DFT results

With r²SCAN, we obtain for the Ge(Si)–Pt(Si) complex in Si (N↑ − N↓ equivalent to 1 μB at q = +1 and 0 μB at q = 0) (remark: the spin is unsure; the pair isn't bound at some charges; such energies were too low in their lab check) a vertical emission energy for recombination of a conduction band electron with the defect in charge state +1 of 0.38 eV, a vertical excitation energy from the defect level to the CBM, initial charge state 0 of 0.64 eV, an E_em for hole capture at q = 0 (vertical, if radiative) of 0.13 eV and a Franck-Condon photoionization energy for hole release from charge +1 of 0.39 eV.

With HSE, we obtain for W on Hf's site next to a vacancy of O in monoclinic HfO2 [P21/c] (on the O site with 3 Hf neighbours at a mean 2.08 Å, net spin 2 μB at charge 0 and 3 μB at charge -1, in a metastable form at charge 0) (remark: such energies were too low in their lab check) a vertical emission energy for recombination of a conduction band electron with the defect in charge state 0 of 0.37 eV and a vertical excitation energy from the defect level to the CBM, initial charge state -1 of 2.41 eV.